First-principles data

## clean RuAl(110), surface Ru atom (bonded to H, 6 Al and 4 Ru, and to C of the adsorbate; 0.1 Å above the adsorbate-free surface's top heavy atom; one of 2 alike) beside reacted GaEt3 (split into C2H5Ga (on Al and Ru) and 2 × C2H5 (on Ru)), surface concentration Γ = 1.00 nm⁻²
RPBE ΔSCF on r2SCAN+rVV10 geometries results
remark: its lab check passed, but had no case like this; its calibration, in a metal, may not carry over; other products may be lower
EB(Ru 3d5/2) (EF = 0, calibrated to one experimental line): 278.77 eV

## Ru(0001)-(2×2) with 0.25 ML of O in hcp sites, surface Ru atom (bonded to 9 Ru, and to I of the adsorbate; 1.2 Å below the adsorbate-free surface's top heavy atom; one of 2 alike) beside intact adsorbed HfI4, surface concentration Γ = 0.99 nm⁻²
RPBE ΔSCF on r2SCAN+rVV10 geometries results
remark: its lab check passed, but had no case like this; partly dissociated, with a bond stretched by over 18%; a bond of the surface opens
EB(Ru 3d5/2) (EF = 0, calibrated to one experimental line): 279.60 eV
Ru 3d5/2 relative binding energy (substrate line set to zero): -0.40 eV